DFT results

Compound  System  Theory  Remark  Intensity-weighted mean harmonic frequency [cm^-1]  Harmonic wavenumber after deuteration (H → D) [cm^-1]
amorphous SiO2 with 4.1 OH per nm²  band of the antisymmetric deformation of CH3 bonded to C (mixed with the scissor of CH2 bonded to C and N; 3 modes per cell) at the reacting site after the step (O)2Hf(NEtMe)2* + H2O → (O)2Hf(NEtMe)(OH)* + HNEtMe (earlier: Hf(NEtMe)4 binds at O-H and loses NEtMe as HNEtMe, then the grafted group loses NEtMe as HNEtMe to another O-H), 1.5 nm² cell  r2SCAN+rVV10  such values missed their lab check in r2SCAN+rVV10; one small patch, and a learned potential made the glass; the product may have lower forms  1483  1066